First-principles data

Ge6PbSn (No. 156), +0.75% biaxial strain parallel to (0001) / DFT (LDA) / density of electronic states g(E) within roughly 0.2 eV on either side of the Fermi level: 0.122 states/eV per atom / mean in-plane stress σ_∥ (positive = tensile): 0.929 GPa
BaO6PbSn2 (No. 38), +1% biaxial strain parallel to (001) / DFT-PBEsol / lowest q = 0 optical phonon frequency ν_opt (minus sign if imaginary): -41.47 cm^-1
NaReO4 (I41/a), +3.6% biaxial strain in the (001) plane / WC / strain energy per atom: 4.878 meV per atom / mean in-plane stress σ_∥ (positive = tensile): 1.450 GPa
Cu5Na3O4 (No. 8), -0.8% biaxial strain parallel to (001) / PET-OMat-S+D3(BJ) (machine-learned potential) / cell volume per atom: 13.5 Å3/atom
ZrO2 (zirconium dioxide) (No. 137), +0.5% [001] uniaxial strain / DFT-PBE (remark: doubtful) / harmonic mean of the directional hole effective masses: 1.557 m_0
LaBiFe2O6 (R3) / DFT-PBE / magnetic moment per atom: 0.00 Bohr magnetons per atom
PtPd2NiGe4 (Pm), -1.5% biaxial strain in the (001) plane / AM05 / density of electronic states g(E) within roughly 0.2 eV on either side of the Fermi level: 0.318 states/eV per atom / strain energy per atom: 4.372 meV per atom / mean in-plane stress σ_∥ (positive = tensile): -2.999 GPa
Ga2Al2Sb3As (Fmm2) / DFT-PBE / formation enthalpy: -0.22 eV atom⁻¹
LaZn5 (No. 191) / DFT-PBEsol / ρλ along the c-axis: 12.62 10⁻¹⁶ Ω m²
FNi2ScSe3 (No. 187), using the ScZn2Se3F cell parameters / DFT-PBEsol / average nearest-neighbor distance: 2.432 Å / ⟨d⟩ from the Ni site to its 6 NNs: 2.544 Å
CoHf2NiSi2 (No. 160), -0.5% [0001] uniaxial strain / DFT (LDA) / density of electronic states g(E) within roughly 0.2 eV on either side of the Fermi level: 1.362 states/eV per atom / highest spin moment of any atom: 0.000 μ_B
C2NbSi (No. 156), P3m1 chemical order, 25% hetero-pairs / DFT-PBE / density of electronic states g(E) within roughly 0.4 eV on either side of the Fermi level: 0.283 states/eV per atom
AsGePt (No. 216) / MACE-MPA-0 (machine-learned potential) / formation enthalpy: -0.28 eV atom⁻¹
RhAl (rhodium aluminide) (No. 187) / revPBE / density of electronic states g(E) within roughly 0.2 eV on either side of the Fermi level: 0.720 states/eV per atom / average electron speed at the Fermi level: 4.927 10⁵ m/s
Si2TiW (No. 26), +0.75% [010] uniaxial strain / DFT-PBEsol / calculated band-gap energy: 0.00 eV
NbO6Pb2Ru (No. 123) / DFT-PBE / formation enthalpy: -1.57 eV atom⁻¹